Q: What does r2SCAN meta-GGA give for CuMn7C2 (P4/mmm)?
A: The DOS at EF is 0.666 states/eV per atom, the spin polarization ratio near the Fermi energy is 36.14 % and the largest on-site spin moment is 3.692 Bohr magnetons.

Task: estimate the r2SCAN meta-GGA result for CdZn4S3Se2 (R3m).
Answer: softest optical mode frequency at q = 0 (negative if unstable) 33.74 cm-1, average electronic part of the relative permittivity 5.827 and n_avg (long-wavelength limit, mean over directions) 2.414

Task: estimate the r2SCAN meta-GGA result for Ba3Zr2SnO9 (P4/mmm) (at 4 GPa).
Answer: volume 14 A^3/atom

Task: estimate the DFT (PBEsol) result for cobalt blue (CoAl2O4) ((001) in-plane biaxial strain of +1.2%).
Answer: softest optical mode frequency at q = 0 (negative if unstable) 183.1 cm-1

Q: What does MACE-MPA-0 (machine-learned potential) give for NaCrSe2 (R-3m) (+3% biaxial strain in the (0001) plane, other dimensions held)?
A: The E(ε) − E(0) is 14.52 meV/atom and the average in-plane stress (σxx + σyy)/2 (tensile > 0) is 3.421 GPa.

Task: estimate the DFT (PBE) result for WMn2Sn (Fm-3m) ((001) in-plane biaxial strain of +1.2%).
Answer: mass density 11.94 g/cm³, avg. NN distance rNN 2.651 Å, minimum distance from Mn to its nearest neighbors 2.651 Å, longest Mn–neighbour distance in the first coordination sphere 2.651 Å and out-of-plane strain ε⊥ for the (001) orientation -0.966 %

Q: What does HSE06 hybrid DFT give for KLaTi2O6 (Amm2)?
A: The calculated bandgap is 3.4 eV.

Task: estimate the PET-OMAD-S (machine-learned potential) result for 6H-ZnS (P63mc) (-3% uniaxial strain along [0001]).
Answer: E(ε) − E(0) 6.651 meV/atom and σ (uniaxial, tension positive) -3.650 GPa

Task: estimate the PET-MAD-S 1.6 (machine-learned potential) result for TaW3Si8 (C2/m) (under uniaxial strain of +3% in the [100] direction).
Answer: volume 14 A^3/atom

Task: estimate the DFT (PBEsol) result for SrCuZnGe2 (I-4m2) (+1.5% biaxial strain in the (001) plane, other dimensions held) (remark: doubtful).
Answer: average in-plane stress (σxx + σyy)/2 (tensile > 0) 2.565 GPa

Task: estimate the r2SCAN meta-GGA result for PbCdSeTe (R3m) (under uniaxial strain of +1.5% in the [11-20] direction).
Answer: avg. transverse strain εT -0.493 %

Q: What does DFT (PBEsol) give for SnSi2CGe2 (Imm2) ((001) in-plane biaxial strain of +1.2%)?
A: The lattice constant a is 3.659 Å, the lattice constant b is 3.883 Å, the unit-cell edge length c is 16.27 Å, the mass density is 4.772 g/cm³, the avg. NN distance rNN is 2.238 Å and the minimum distance from Si to its nearest neighbors is 2.044 Å.

Task: estimate the DFT (PBEsol) result for PbCaSn2O6 (P4/mmm).
Answer: formation energy -1.8 eV atom⁻¹

Task: estimate the DFT-LDA result for ordered PbGe0.5Si2.5 (Cm) (remark: without LO-TO splitting).
Answer: ω_max(Γ) 443 cm-1

Q: What does DFT-LDA give for Sn2C3Si3 (Cm) (+2.25% uniaxial strain along [001], other dimensions held)?
A: The density of electronic states g(E) within roughly 0.2 eV on either side of the Fermi level is 0.152 states/eV per atom, the E(ε) − E(0) is 6.320 meV/atom and the σ (uniaxial, tension positive) is 5.660 GPa.

Q: What does DFT (PBEsol) give for ordered Ge1.5Si1.5N4 (Pm) (uniaxially strained by -3% along [001], zero transverse strain)?
A: The avg. NN distance rNN is 1.754 Å, the minimum distance from N to its nearest neighbors is 1.717 Å and the longest N–neighbour distance in the first coordination sphere is 1.833 Å.

Task: estimate the revPBE result for zirconium carbide (P63/mmc) (starting from the NiAs-type structure).
Answer: calculated bandgap 0.0 eV

Task: estimate the DFT (PBEsol) result for BaSrHf2O6 (Fm-3m).
Answer: me* 0.45 m₀

Q: What does RPBE give for TaNbO5 (Pmc21)?
A: The me* is 0.78 m₀.

Task: estimate the r2SCAN meta-GGA result for TaVNbCN2 (Amm2) (+1.5% biaxial strain in the (010) plane).
Answer: volume 11 A^3/atom

Q: What does PET-OMat-S (machine-learned potential) give for Hf7CN6 (R-3m) ((0001) in-plane biaxial strain of +1%)?
A: The volume is 12 A^3/atom.

Q: What does DFT (PBEsol) give for Sc2InN3 (C2/m) (sheared by +4.5% between the [010] and [100] axes)?
A: The E(ε) − E(0) is 10.53 meV/atom and the shear stress σs is 6.412 GPa.

Q: What does DFT (PBE) give for Y6ScInN8 (C2/m) (under uniaxial strain of +2.25% in the [001] direction)?
A: The reciprocal of the direction-averaged inverse hole effective mass is 0.492 m₀, the E(ε) − E(0) is 5.500 meV/atom and the σ (uniaxial, tension positive) is 5.574 GPa.

Q: What does r2SCAN meta-GGA give for Sr2OCl2 (Cmmm)?
A: The lattice constant a is 5.064 Å, the lattice constant b is 13.68 Å, the unit-cell edge length c is 3.473 Å, the mass density is 3.618 g/cm³ and the avg. NN distance rNN is 2.706 Å.